Within HSE06, a Pt<sub>Ni</sub><sup>0</sup> center (site 5 of 5) in Fe<sub>3</sub>PtNi<sub>8</sub> [P2/m] (24-atom cell) is found to have a density of states within about 0.4 eV of the Fermi level of 0.284 states/eV per atom, a spin polarisation near the Fermi level of -33.42 %, a net spin moment of the cell of 35.12 μB and a largest spin moment on one atom of 3.570 μB.

Within SOGGA11, a V<sub>Mo</sub><sup>0</sup> center (site 3 of 3) in NbMo<sub>5</sub>PtAg [Pmm2] (32-atom cell) is found to have a density of states within about 0.4 eV of the Fermi level of 0.972 states/eV per atom.

Within HSE06, palladium diarsenide [Pa-3] is found to have a density of states within about 0.4 eV of the Fermi level of 0.147 states/eV per atom.

Within HSE06, a Tl<sub>In</sub> center in Mg<sub>9</sub>InSn<sub>2</sub> [P4/mmm] (1 in 4) is found to have a density of states within about 0.4 eV of the Fermi level of 0.334 states/eV per atom.

Within r²SCAN, a H<sub>i</sub><sup>0</sup> center in SrPtAl<sub>6</sub> [P4/mmm] (32-atom cell) is found to have a density of states within about 0.4 eV of the Fermi level of 0.260 states/eV per atom.

NiPdPt<sub>2</sub>Sn<sub>2</sub> [Pm] was studied in mBEEF, where its density of states within about 0.4 eV of the Fermi level equals 0.370 states/eV per atom.

Within r²SCAN, an As<sub>Sb</sub> center in La<sub>2</sub>Au<sub>4</sub>Ga<sub>3</sub>Sb [P-4m2] (1 in 4) is found to have a density of states within about 0.4 eV of the Fermi level of 0.467 states/eV per atom.

InBPAs [Pmm2] was studied in OFR2, where its density of states within about 0.4 eV of the Fermi level equals 0.080 states/eV per atom.